DFT results

monoclinic Hf0.5Zr0.5O2 of space group P21/c doped with Gd (12.5% of cation sites) and Ce (6.25% of cation sites), compensated by vacancies on 3.12% of O sites, 0 GPa, Hf13Zr13Gd4Ce2O62 quasirandom supercell, single configuration by r²SCAN+rVV10 → density 7.781 g cm⁻³, effective polar vibrational mode frequency 323 cm⁻¹
gaseous GeCl2(O2CH), name: dichloro(formato)germanium by ωB97M-V//ωB97X-D3(BJ) (remark: not checked against measurements) → adiabatic electron affinity (rearranged anion) 3.98 eV
amorphous HfO2 with 6.7 OH per nm², reaction O-[C6H15Si]* + HfCp(NMe2)3 → O-Hf(C5H5)(NMe2)2* + [C6H15Si]NMe2 (HfCp(NMe2)3 = (cyclopentadienyl)tris(dimethylamido)hafnium) at a full inhibitor layer of butyl(dimethylamino)dimethylsilane (bound by SiMe2(nBu)(NMe2) + H* → SiC6H15* + C2H7N; 2.5 per nm²), less one molecule per cell,, 1.19 nm² cell, gas at 10 Pa by transition-state theory on ωB97M-V//r²SCAN+rVV10 (remark: not checked against measurements; from a constrained structure, not a true saddle; one patch of a glass that a learned potential made; the final products' energy is unknown; with estimated vibrations) → log10(net TOF / s⁻¹) at 150 °C, without competing reactions -36.4, log10(net TOF / s⁻¹) at 250 °C, without competing reactions -30.6, log10(net TOF / s⁻¹) at 350 °C, without competing reactions -26.6
O vacancy near the amorphous SiO2/amorphous InGaZnO4 interface (model 2), 0.5 Å into the amorphous InGaZnO4 from interface 2, total charge +1, reaction: H in the O vacancy → the vacancy + H on a nearby anion by HISS + transition-state theory with a kT/h prefactor (remark: one path at one site in one model; may include a change elsewhere in the stack; not checked against measurements) → log₁₀ of the forward reaction rate (s⁻¹) including zero-point energy at 125 °C -2.1, log₁₀ of the forward reaction rate (s⁻¹) including zero-point energy at 400 °C 4.3, log10 k_r (s⁻¹, ZPE-corrected, T = 125 °C) 8.7, log10 k_r (s⁻¹, ZPE-corrected, T = 400 °C) 10.6
β-Si3N4(0001) with surface densities of 6.0 nm⁻² for NH2 and 6.0 nm⁻² for NH, band of the antisymmetric Si-N stretch of NH bonded to two Si (one mode per cell) at the reacting site after the step N-H* + SiMe3Cl → N-SiMe2Cl* + CH4, cell area 1.5 nm² by r²SCAN+rVV10 (remark: not checked against measurements; the product may have lower forms) → I_IR per cell (E ⊥ surface) 120 km/mol
bare Ru(0001) slab, reaction Ru(tmm)(CO)3 → Ru(tmm)(CO)2* + CO* (Ru(tmm)(CO)3 = tricarbonyl(trimethylenemethane)ruthenium) at a full inhibitor layer of acetylacetone (enol) (bound by Hacac → C5H7O2* + ½ H2; 2.5 per nm²), less one molecule per cell,, supercell area 1.57 nm², p_gas = 10 Pa by transition-state theory on r²SCAN+rVV10 (remark: not checked against measurements; from a constrained structure, not a true saddle; the top may be a constrained point on the way into the layer; with estimated vibrations) → log10(net TOF / s⁻¹) at 150 °C, without competing reactions 1.1, log10(net TOF / s⁻¹) at 250 °C, without competing reactions 0.7, log10(net TOF / s⁻¹) at 350 °C, without competing reactions 0.5
bare Cu(111) slab, reaction Ru(EtCp)2 → C14H17Ru* + H* (by C-H scission; Ru(EtCp)2 = bis(ethylcyclopentadienyl)ruthenium) at a full inhibitor layer of pivalic acid (bound by tBuCOOH → C5H9O2* + ½ H2; 3.4 per nm²), less one molecule per cell,, 1.48 nm² supercell by r²SCAN+rVV10 (remark: not checked against measurements; the inhibitors move aside, over an unknown barrier) → transition-state level, with the zero of energy at the separated reactants 0.49 eV, energy barrier with respect to the adsorbed state 1.31 eV, ΔE_TS = E_TS(with inhibitor) − E_TS(without inhibitor), best site on each surface 0.53 eV, reaction energy with the products still adsorbed, referenced to the separated reactants -0.51 eV
wurtzite Al0.75Sc0.25N with Y on 16.7% of the cation sites, (0001) film at +3% biaxial strain, one quasi-random Al28Sc12Y8N48 cell, lowest unconstrained path found for polarization reversal in 48 formula units by r²SCAN+rVV10 (remark: not checked against measurements) → ferroelectric switching energy barrier 32.4 meV per formula unit
benzaldehyde adsorbed on hydroxylated anatase TiO2(001), with 4.7 terminal OH per nm², non-dissociative adsorption, θ = 0.78 nm⁻² by r²SCAN+rVV10 (remark: the real surface's reconstruction is left out) → net atoms-in-molecules (Bader) charge on the adsorbate 0.05 e, shift in the local vacuum level above the surface upon adsorption -0.27 eV
InAl7N8 (Cm), Be on In's site, an ordered alloy, with the pure elements as reservoirs by rev-vdW-DF2 with HSE06 band edges (remark: not checked against measurements) → defect formation energy E^f for a mid-gap Fermi level -2.04 eV, favoured charge state with the Fermi energy at the middle of the band gap -1 e
the reaction CH3CH* → CH2CH* + H* on Al/Rh-terminated RhAl(110) by harmonic transition-state theory on rev-vdW-DF2 (remark: this method missed its lab check on barriers) → log10 of the forward rate constant in s⁻¹ at 200 °C 8.7, log10 of the forward rate constant in s⁻¹ at 300 °C 9.4, log10 of the forward rate constant in s⁻¹ at 400 °C 9.9, log10 k_b (s⁻¹ per site, unit coverages) at 300 °C 5.7
solid ZnCl2, layered structure, space group P42/nmc, 2 formula units per primitive cell by r²SCAN+rVV10//rev-vdW-DF2 (remark: the same calculation in rev-vdW-DF2 missed its lab check on differences between like compounds; melting and decomposition are ignored) → log₁₀(P_sat/Pa) at 25 °C -13.3, log₁₀(P_sat/Pa) at 275 °C -1.1, log₁₀(P_sat/Pa) at 325 °C 0.1, log₁₀(P_sat/Pa) at 375 °C 1.1, sublimation point at 1 Torr 709 K
w-CoO(0001) with a bridging OH density of 5.7 × 10¹⁴ cm⁻² (Co native oxide model), reaction Ru(tmm)(CO)3 → Ru(tmm)(CO)2* + CO (Ru(tmm)(CO)3 = tricarbonyl(trimethylenemethane)ruthenium) at a full inhibitor layer of acetylacetone (enol) (bound by Hacac + OH* → C5H7O2* + H2O; 2.8 per nm²), less one molecule per cell,, 1.40 nm² supercell by rev-vdW-DF2//r²SCAN+rVV10 (remark: not checked against measurements; from a constrained structure, not a true saddle; this method nearly closes the oxide's gap) → transition-state level, with the zero of energy at the separated reactants 1.24 eV, energy barrier with respect to the adsorbed state 1.72 eV, ΔE_TS = E_TS(with inhibitor) − E_TS(without inhibitor), best site on each surface 0.33 eV
electron-attachment-induced cleavage of vapor-phase MoO2Cl(OH) into neutral MoOCl(OH) and the atomic oxygen anion by CCSD(T)//ωB97X-D3(BJ) (remark: not checked against measurements; some of this molecule's thresholds have a large triples correction) → 0 K thermochemical limit for the reaction 4.98 eV
Si(100)-(2×1) slab fully I-capped at the dimers, one I per dimer atom, etch step (*Si)2(*SiI)SiI + I(g) → (*Si)2SiI2 + *SiI• (I• breaking the Si-Si dimer bond), 1.18 nm² surface cell by rev-vdW-DF2//r²SCAN+rVV10 (remark: not checked against measurements; includes the strain of a crowded layer; without the halogen atom's spin-orbit coupling) → binding energy of the reactant on the surface before reaction (negative if bound) -0.62 eV
the Σ3 (774)/(558)[1-10] asymmetric tilt grain boundary in bcc Mo by DFT (r2SCAN) (remark: this method missed its lab check) → specific grain boundary energy 2.007 J/m², excess volume per area, ΔV/A 0.27 angstrom
amorphous In-Zn oxide (In:Zn = 1:5), O atom (bonded to 2 In and 2 Zn; 2.72 Å from the defect) at an O vacancy holding one H (charge +1; as H on metal; the missing O was bonded to 3 In; nearest metals In at 2.1 Å, In at 2.2 Å, In at 2.9 Å, In at 3.5 Å and Zn at 3.6 Å) by LAK on r²SCAN geometries (remark: such values missed their lab check; a learned potential made the glass) → C_Q(¹⁷O) -3.46 MHz
unsupported (111) nanosheet comprising 5 cationic layers of orthorhombic Pbcn-ZrO2, reference cell for hkl: 5.0 × 5.6 × 5.2 Å, O → NH substitutions per face: 2 per 48 Å² by PBEsol on r²SCAN+rVV10 geometries (remark: not checked against measurements) → relative energy of the parent bulk polymorph, referenced to bulk monoclinic P21/c 159.5 meV per cation
interstitial H near the interface of SiO2 on Si(001) (model 2), 0.1 Å into the Si from interface 2, bonded to 2 Si at charge +1, bonded to 1 Si at charge -1, Fermi level at the VBM of Si, against H2 molecules by hybrid DFT (HSE06) (remark: one site in one model; not checked against measurements) → formation energy of the defect with charge q = 0 0.93 eV, formation energy of the defect with charge q = -1 2.10 eV
180° domain wall on the (10-10) plane in wurtzite Zn0.917Ca0.083O, zigzag IDB*, single disorder realization, 216 sites by LDA on r²SCAN+rVV10 geometries (remark: not checked against measurements) → domain wall formation energy (DWE) 150 mJ/m², mean barrier for sideways motion of the flat domain wall by one step 244 mJ/m²
SrTiO3 in the perovskite structure with 1 Mg and 2 La substituting for Ti and Sr, respectively, per 4 f.u., lowest-energy config. found, stress = 0, SG P1, pseudocubic a ≤ b ≤ c by DFT-PBEsol (remark: the same calculation in r2SCAN+rVV10 missed its lab check; the cell is polar, so this may be a frozen ferroelectric's response; omits the quantum motion that keeps real SrTiO3 non-polar) → ω_soft (E ∥ a) 90 cm⁻¹, wavenumber of the soft transverse optical phonon polarised along b 143 cm⁻¹, soft-mode frequency ω_s in the c direction 137 cm⁻¹, fraction of the a-axis ionic permittivity due to the soft mode 0.73, soft-mode dielectric strength normalised to the sum over all polar phonons (E ∥ b) 0.26, Δε_soft/ε_ion along c 0.14
gaseous MoF6, name: molybdenum hexafluoride by CCSD(T)//ωB97X-D3(BJ) (remark: not checked against measurements; a large triples correction) → vertical electron affinity (VEA) 3.60 eV, vertical photodetachment energy of the anion 4.54 eV
α-quartz silica, C_O–B_Si complex, charge 0, spin 1/2, about C1 symmetry, nucleus: O with 2 Si at 1.61 to 1.63 Å, 2.93 Å from the atom with the most spin by hybrid DFT (HSE06) → site-projected net spin of p character (PAW sphere) 0.007 electrons
4H-silicon carbide, Co_i, 4H polytype, charge +1, spin 1, about C3v symmetry, nucleus: Si with 4 C at 1.86 to 1.93 Å and 1 Co at 2.52 Å, 2.52 Å from the atom with the most spin, mean of 3 alike by r²SCAN on HSE06 geometries (remark: the isotropic part lacks core polarization) → Fermi-contact hyperfine coupling a for silicon-29 -7.37 MHz, silicon-29 dipolar hyperfine coupling constant (A∥ − A_iso)/2 -0.83 MHz